{"compound": "In2Ga2ZnCuO8", "space_group": "Pm", "method": "HSE06", "total magnetic moment per atom [μB/atom]": 0.07}
{"compound": "NpPSe", "space_group": "P4/nmm", "method": "HSE06", "total magnetic moment per atom [μB/atom]": 1.14}
{"compound": "tetragonal CuBa2Si2O7", "space_group": "P-42_1m", "system": "at 4 GPa", "method": "r2SCAN0", "total magnetic moment per atom [μB/atom]": 0.08}
{"compound": "cubic Co2Ta", "space_group": "Fd-3m", "method": "r²SCAN", "total magnetic moment per atom [μB/atom]": 1.04}